Simulation summary

Ca3Mg4La (P4/mmm), (110) slab, film 13.8 angstroms in thickness | MS0 | calculated energy band gap 0.00 eV
Y8Si5As (I-4), neutral Si vacancy (site 1 of 2), 28-atom cell, from the pure elements | DFT-PBEsol | E_f 2.62 eV